When CH$_{2}$CHCH* dissociation into C$_{2}$H$_{2}$* and CH$_{2}$* on Cu(111) is calculated with RPBE//rev-vdW-DF2 (remark: not checked against measurements), the energy change of the surface reaction, each species adsorbed on its own is 1.06 eV.
When an Al atom (bonded to 4 N at 1.90 Å; 1.0 Å into the Al0.25Ga0.75N from the interface at the N face (000-1) of GaN) in a stack of pseudomorphic Al0.25Ga0.75N on GaN(0001) is calculated with r2SCAN ΔSCF on HSE06 geometries (remark: atoms' shifts narrowly missed their lab check; one small model of the interface; the alloy is an ordered stand-in; the frozen core made Al's shifts 12% off in test molecules), the E$_{B}$ − ⟨E$_{B}$⟩ for Al 2p (average taken inside the Al$_{0.25}$Ga$_{0.75}$N) is -0.02 eV.
We ran ωB97X-D3(BJ) on the gas-phase silylation Rh(CH2CHCHCH2)Cp + SiH4 → Rh(CH2CHCHCH2)(SiH3) + CpH and found that its Δ$_{r}$S(298 K, 1 bar) is 51.0 J/(mol K) and its zero-point energy difference (products minus reactants) is -1.9 kJ mol⁻¹.
When the reaction C-H* + RuO4 → C-(RuO4·H)* at a full inhibitor layer of butyltrihydroxysilane (bound by Si(nBu)(OH)3 → SiC4H11O3* + H*; 2.8 per nm²), less one molecule per cell, on model SiOCH: methylated a-SiO$_{2}$, 2.8 Si-CH$_{3}$ nm⁻², 1.4 OH nm⁻² (cell footprint 1.45 nm², gas pressure set to 10 Pa) is calculated with transition-state theory on r2SCAN+rVV10 (remark: not checked against measurements; one patch of a glass that a learned potential made; the slab may have a lower form; with estimated vibrations), the Arrhenius parameter E$_{a}$ for the rate constant from the adsorbed state at 250 °C is 1.15 eV, the log10(A / s⁻¹) for the reaction from the adsorbed state at 250 °C is 10.6, the log10 of the surface reaction rate constant relative to the adsorbed state, k in s⁻¹, T = 250 °C is -0.5, the decadic logarithm of the reverse reaction rate constant, k in s⁻¹, at 250 °C is -2.5 and the log10 of the reaction probability at 250 °C is -9.0.
We ran r2SCAN meta-GGA on one added water molecule (whole or as two hydroxyls) in amorphous Ga-Zn oxide (Ga:Zn = 1:5) (at a site beside a void where it rests at charge 0 as two hydroxyls, with O bonded to Ga at 1.90 Å, Zn at 2.01 Å, Zn at 2.10 Å, and O bonded to Zn at 1.95 Å, Zn at 2.06 Å, Fermi level at the conduction band minimum, against water vapour) (remark: a learned potential made the glass; not checked against measurements, and a related check on crystals missed; without dispersion; one site in one model) and found that its formation energy in charge state 0 is -1.65 eV.
When wurtzite AlN co-doped with Ca (4.17% of cation sites) and Zr (4.17% of cation sites) (zero stress, single Al$_{44}$Ca$_{2}$Zr$_{2}$N$_{48}$ SQS, monodomain state) is calculated with r2SCAN+rVV10 (remark: this method missed its lab check), the 33 component of the piezoelectric strain tensor d is 7.4 pm/V, the 31 component of the piezoelectric strain tensor d is -2.9 pm/V, the 15 component of the piezoelectric strain tensor d is -3.0 pm/V and the piezoelectric strain coefficient d33,f of a laterally clamped film, along c is 5.28 pm/V.
When the reaction HI* → H* + I* on Al/Ni-terminated NiAl(110) precovered with 4.3 I per nm² (0.94 nm² cell) is calculated with optB88-vdW//rev-vdW-DF2 (remark: not checked against measurements), the energy change of the surface reaction, each species adsorbed on its own is -1.05 eV.
When Cu on Ga's site in β-Ga2O3 [C2/m] (on the Ga site with 6 O neighbours at a mean 2.00 Å, net spin 2 μB at charge 0 and 1 μB at charge -1) is calculated with r2SCAN meta-GGA (remark: the host also self-traps holes; such barriers missed their lab check, and real ones can be far lower), the Marcus barrier height for hole trapping at the defect with charge -1 is 0.26 eV.
We ran transition-state theory with Eckart tunneling on r2SCAN-D4//ωB97X-D3(BJ) on the gas-phase oxidative addition Ir(acac)(CO)2 + H2 → IrH2(acac)(CO)2 (acac: acetylacetonate) (remark: the same calculation in ωB97M-V missed its lab check on rates; may be far slower at low pressure) and found that its log10 of the high-pressure-limit rate constant (cm³ molecule⁻¹ s⁻¹) at 100 °C is -25.5, its log10 of the high-pressure-limit rate constant (cm³ molecule⁻¹ s⁻¹) at 200 °C is -22.5, its log10 of the high-pressure-limit rate constant (cm³ molecule⁻¹ s⁻¹) at 300 °C is -20.5 and its log10 of the high-pressure-limit rate constant (cm³ molecule⁻¹ s⁻¹) at 400 °C is -19.2.
When the gas-phase dissociation IrCp(thf) → Ir(thf) + Cp (thf: tetrahydrofuran) is calculated with ωB97M-V//ωB97X-D3(BJ) (remark: not checked against measurements; includes a large, rough spin-orbit shift; a ground state's spin is unsure), the bond strength (BDE, 0 K) is 3.54 eV.
When Cl adlayer on the mixed Co/Si-terminated CoSi$_{2}$(110) surface (periodic surface cell of 1.21 square nanometres) is calculated with harmonic free energies on rev-vdW-DF2 (remark: not checked against measurements; rough, and ignores reactions), the equilibrium surface coverage at 200 °C under 10 Pa of Cl$_{2}$ is 9.9 per nm², the equilibrium surface coverage at 300 °C under 10 Pa of Cl$_{2}$ is 9.9 per nm² and the equilibrium surface coverage at 400 °C under 10 Pa of Cl$_{2}$ is 9.9 per nm².
We ran RPBE//rev-vdW-DF2 on the dissociation of adsorbed SiH$_{3}$OH into adsorbed SiH$_{3}$ and adsorbed OH on the Ru/Si-terminated (110) surface of CsCl-type RuSi (remark: not checked against measurements) and found that its energy change of the surface reaction, each species adsorbed on its own is 0.60 eV.
When a regular Al-O bond near the interface of Al2O3 on Al0.25Ga0.75N(0001) (1.6 Å into the amorphous Al2O3 from interface 1, the Ga face, (0001), of Al0.25Ga0.75N against Al2O3, total charge 0, reaction: Al-O + H2 → Al-H + H-O) is calculated with RPBE (remark: one path at one site in one model; the end is hardly a minimum; not checked against measurements), the energy of the transition state relative to the final state is 0.00 eV and the energy difference between final and initial states, E$_{f}$ − E$_{i}$ is 0.49 eV.
We ran r2SCAN+rVV10 on the reaction Hf(NMe2)4 → HfC8H24N4(H2)* (in which the surface's O-H bond parts, with what it took from the surface in brackets; Hf(NMe2)4 = tetrakis(dimethylamido)hafnium) at a full inhibitor layer of acetic acid (bound by AcOH + OH* → C2H3O2* + H2O; 3.4 per nm²), less one molecule per cell, on amorphous WO$_{3}$ with an OH density of 4.1 nm⁻², as a model of native W oxide (1.46 nm² periodic slab model) (remark: one patch of a glass that a learned potential made) and found that its shorter of the two N-H distances involved in the reaction at the transition state is 1.91 Å, its longer of the two reacting N-H distances at the TS is 3.39 Å, its shorter of the two O-H distances involved in the reaction at the transition state is 0.98 Å and its longer of the two reacting O-H distances at the TS is 1.01 Å.
When a surface Ti atom (bonded to H and 8 Si, and to As of the adsorbate; level with the adsorbate-free surface's top heavy atom) beside reacted AsH3 (split into AsH2 (on Si and Ti) and H (on Si and Ti)) on clean C54-TiSi$_{2}$(001) slab (adsorbed at an areal density of 0.64/nm²) is calculated with PBEsol ΔSCF on r2SCAN+rVV10 geometries (remark: its lab check passed, but had no case like this; the thin slab distorts; the surface is metastable, as it has a lower form; its calibration, in a metal, may not carry over; other products may be lower), the BE(Ti 2p3/2) relative to the Fermi edge with single-line experimental calibration is 453.89 eV.
When an isolated pair of neutral Y and Xe atoms (lowest electronic state found) is calculated with scalar-relativistic r2SCAN, the energy of the next electron configuration found above the lowest at 1.4 Å separation is 0.61 eV, the energy of the next electron configuration found above the lowest at 1.5 Å separation is 0.39 eV, the energy of the next electron configuration found above the lowest at 1.6 Å separation is 0.13 eV, the energy of the next electron configuration found above the lowest at 1.8 Å separation is 0.44 eV, the energy of the next electron configuration found above the lowest at 2 Å separation is 0.10 eV and the energy of the next electron configuration found above the lowest at 2.2 Å separation is 0.05 eV.
We ran r2SCAN + a Boltzmann size-effect model on Ir$_{2}$YSi$_{2}$ [I4/mmm] (J ⟂ [010] within the (101) surface plane, single crystal, Fuchs-Sondheimer-type diffuse surfaces with p = 0) (remark: not checked against measurements; its bulk resistivity comes from a calculation that missed its lab check) and found that its thin-film resistivity at 295 K and 5 nm thickness is 25.0 μΩ·cm, its thin-film resistivity at 295 K and 10 nm thickness is 19.3 μΩ·cm and its thin-film resistivity at 295 K and 20 nm thickness is 16.2 μΩ·cm.
We ran optB86b-vdW on r2SCAN geometries on Cu diffusing by the vacancy mechanism in MoP [P$\bar{6}$m2] (at a P lattice site with a paired P vacancy, rich limits bounded by the pure elements or by spontaneously forming vacancies, no competing compounds included) (remark: the same calculation in r2SCAN missed its lab check; diffusion in real samples may be far faster) and found that its E$_{a}$ for diffusion, equilibrium c$_{v}$, Mo-rich is 3.68 eV and its E$_{a}$ for diffusion, equilibrium c$_{v}$, P-rich is 5.05 eV.
We ran ωB97X-D3(BJ) on the transition state of the gas-phase reaction Hf(CH3O)3Cp + HOSiH2OSiH2OH → Hf(OSiH2OSiH2OH)(CH3O)3 + CpH (singlet path, step 2 of 2; path: direct proton transfer from the second OH; second reactant: a molecular model of a pair of neighbouring silanols; surface modeled: silica) and found that its hafnium–oxygen distance for the bond that the reaction forms is 2.24 Å, its Mayer bond order of the Hf–O bond formed in the reaction is 0.48, its hydrogen–carbon distance for the bond that the reaction forms is 1.10 Å, its Mayer bond order of the H–C bond formed in the reaction is 0.90, its hydrogen–oxygen distance for the bond that the reaction forms is 1.22 Å and its Mayer bond order of the H–O bond formed in the reaction is 0.43.
When the Au$_{\mathrm{C}}$ defect in 3C-SiC [F$\bar{4}$3m] (defects of charge +3, ignoring scattering from mobile carriers) is calculated with HSE06 (partly with r2SCAN force constants) + T-matrix and Boltzmann transport (remark: the same calculation in r2SCAN missed its lab check on dopants that give free carriers; the defect's scattering is probably a little low; rough, as it's largely extrapolated to long waves; from a small supercell, whose images affect the defect strongly), the 300 K lattice thermal conductivity at a defect density of 1E21 cm-3 is 36.7 W/mK.
When an O atom (bonded to 1 In, 1 Ga and 1 Zn; 2.92 Å from the defect) at an O vacancy (charge 0; the missing O was bonded to 2 Ga and 2 Zn; nearest metals Ga at 1.4 Å, Ga at 1.6 Å, Zn at 2.1 Å, Zn at 2.5 Å and Zn at 3.3 Å) in amorphous oxide with a metal composition of In:Ga:Zn = 1:3:6 is calculated with HSE06 on r2SCAN geometries (remark: such values missed their lab check; a learned potential made the glass), the ¹⁷O C_Q is -5.22 MHz.
When the electron-induced loss of a singly charged chlorine cation from gas-phase GaHCl leaving neutral GaH and 2 free electrons is calculated with CCSD(T)//ωB97X-D3(BJ) (remark: not checked against measurements), the thermochemical threshold at 0 K is 15.74 eV.
When H$_{2}$S on Mo(110) bearing a (2×1) half layer of O at threefold sites (coverage 0.89 per nm², reacted: split into SH (on Mo) and H (on Mo), 1 S-H bond opened) is calculated with rev-vdW-DF2 (remark: not checked against measurements; other products may be lower), the reactive adsorption energy from the gas (negative if exothermic) is -1.76 eV.
We ran r2SCAN-D4//ωB97X-D3(BJ) on gaseous Ni(OAc)⁻ (triplet, anion of: (acetato)nickel) (remark: the singlet is spin-contaminated, so the true gap is probably about twice this; a ground state's spin is unsure) and found that its singlet–triplet electronic energy gap (E$_{S}$ − E$_{T}$) is 0.23 eV.
We ran ωB97M(2)//PBE0-D3(BJ) on the gas-phase reaction CH3OH → HCHO + H2 (remark: the same calculation in ωB97M-V missed its lab check on main-group barriers) and found that its enthalpy of activation at 298 K for a single step is 377.9 kJ mol⁻¹.
When the gas-phase reaction Hf(CH3O)3Cp + SiH(NH2)3 → HfH(CH3O)3 + Si(NH2)3(cyclo[CHCHCHCHCH]) (second reactant: a molecular model of a hydride on nitride; surface modeled: silicon nitride) is calculated with ωB97M-V//ωB97X-D3(BJ) (remark: not checked against measurements; the saddle lies below the separated products; another of the model's groups binds in the highest saddle, which may lie too low), the enthalpic barrier at 298 K from infinitely separated reactants along the singlet reaction path is 97.2 kJ mol⁻¹.
When pseudomorphic Ti on single-layer MoS$_{2}$ is calculated with DFT (PBEsol) (remark: the same calculation in r2SCAN+rVV10 missed its lab check on wetting), the incremental formation energy per atom of layer 1 vs. unstrained bulk metal (negative values indicate wetting) is 0.64 eV, the ΔE per atom for adding monolayer 2 from unstrained bulk metal is 0.00 eV, the ΔE per atom for adding monolayer 3 from unstrained bulk metal is 0.11 eV, the change in surface free energy from the first ML at 0 K, with the metal chemical potential set to the bulk metal is 1.21 J m-2 and the adsorption energy per atom of the first monolayer, free-atom reference (positive = exothermic) is 5.18 eV.
When the reaction Ru(C6H6)(chd)* + O* → Ru(cyclo[CH2CHCHCHCHCH])(C6H6)* + OH* on Ru(0001) (chd: 1,3-cyclohexadiene) is calculated with r2SCAN+rVV10//rev-vdW-DF2 (remark: the same calculation in rev-vdW-DF2 missed its lab check), the ΔE‡ from the separately adsorbed reactants is 2.27 eV.
We ran detailed balance with unit sticking on rev-vdW-DF2 on AlH(CH$_{3}$)I adsorbed on the Al-terminated Al$_{3}$Ta(110) surface (remark: this method missed its lab check on binding energies) and found that its log10(k$_{des}$/s⁻¹) at 200 °C is -4.2, its log10(k$_{des}$/s⁻¹) at 300 °C is -0.4 and its log10(k$_{des}$/s⁻¹) at 400 °C is 2.2.
We ran DFT-LDA on cation-codoped polar orthorhombic HfO$_{2}$ containing Ba (3.12% of cation sites) and Nb (6.25% of cation sites) (zero stress, single Hf$_{29}$Nb$_{2}$BaO$_{64}$ SQS, single domain, axis 1 ∥ long axis, axis 3 ∥ P (fluorite reference)) (remark: not checked against measurements) and found that its elastic stiffness coefficient c11 (Voigt notation) is 397 GPa, its elastic stiffness coefficient c22 (Voigt notation) is 395 GPa, its elastic stiffness coefficient c33 (Voigt notation) is 365 GPa, its elastic stiffness coefficient c23 (Voigt notation) is 135 GPa, its elastic stiffness coefficient c13 (Voigt notation) is 124 GPa and its elastic stiffness coefficient c12 (Voigt notation) is 163 GPa.
We ran PBEsol on rescaled r2SCAN geometries on a freestanding [2$\bar{1}$$\bar{1}$0]-oriented nanowire, 0.46 nm in diameter, of VSi$_{2}$ [P6$_{2}$22] (6 atoms per unit cell, composition V$_{2}$Si$_{4}$) (remark: its moments gain little, and may vanish with more k-points) and found that its broadened density of states at the Fermi level (E$_{F}$ in the band gap) is 0.0800 states/(eV atom).
When a Ga atom (bonded to 4 O at 1.81 to 1.93 Å) in low-density amorphous InGaZnO$_{4}$ (4.75 g/cm³) (melt-quench model no. 1, without defects) is calculated with r2SCAN with semicore states (remark: such values missed their lab check; a learned potential made the glass), the NQCC C_Q for Ga-71 is 19.8 MHz.